Simulation summary

Formula, Space group, Functional, Remark, E_form [eV per atom], experimental value
monoclinic Mg2Cd, "C2/c, #15", r2SCAN+SOC, -, -0.1, -
tetragonal Ga2Te3 (gallium(III) telluride), "I41md, #109", PET-OMAD-S (machine-learned potential), -, -0.2, "Ga2Te3 (F-43m): formation enthalpy -193 kJ/mol (298 K, calorimetry)"
rhombohedral BeZn3Se4, "R3m, #160", r2SCAN+rVV10, -, -0.8, -
tetragonal WPt2Cu, "P4/mmm, #123", PET-OMAD-S (machine-learned potential), -, -0.3, -
tetragonal LaRh2B2O, "I4/mmm, #139", DFT-PBEsol, -, -1.3, -
Zn2Ag2Al, I4/mmm, LDA+SOC, doubtful: it includes the strain energy of another functional's geometry, 0.0, -
monoclinic Ba3In2As2P2, "C2, #5", r2SCAN+D4, -, -1.0, -
hexagonal LuSeH, "P-6m2, #187", DFT-PBEsol, -, -1.4, -
ZnCdTi4O10, Amm2, DFT-PBEsol, -, -2.6, -
rhombohedral Pb3Sn2S2Se3, "R3m, #160", DFT (r2SCAN), -, -0.6, -
hexagonal ScAuO2, "P63/mmc, #194", DFT (LDA), -, -2.5, -
tetragonal CuGa2Te4, "P-42m, #111", DFT (r2SCAN), -, -0.3, -
rhombohedral SrAl2P2, "R-3m, #166", PBEsol+D3(BJ), -, -0.7, -
trigonal Mo2C (dimolybdenum carbide), "P-3m1, #164", SG4, -, -0.1, "Mo2C (β, hexagonal, P63/mmc): formation enthalpy -46 kJ/mol, or -0.159 eV/atom (298 K)"
trigonal La2Zn3, "P-3m1, #164", vdW-DF-cx, -, -0.2, -
orthorhombic SrYAgSeTe2, "Cmcm, #63", WC, doubtful: it includes the strain energy of another functional's geometry, -1.3, -
tetragonal Ir3Zn, "P4/mmm, #123", vdW-DF-cx, -, -0.1, -
tetragonal TiRh2Ni, "P4/mmm, #123", AM05, -, -0.6, -
orthorhombic MgLa2O4, "Cmce, #64", DFT (r2SCAN), -, -3.4, -
orthorhombic Ta4Pd5Pt, "Cmmm, #65", MS0, -, -0.5, -
trigonal Ba3SrTa2S9, "P-3m1, #164", vdW-DF, -, -1.9, -
rhombohedral BaPtAl2, "R3m, #160", DFT-PBEsol, -, -0.7, -
Ir3NiSi2, P-4m2, DFT (r2SCAN), -, -0.5, -
Sr3CaH8, I4/mmm, hybrid DFT (HSE06), -, -0.6, -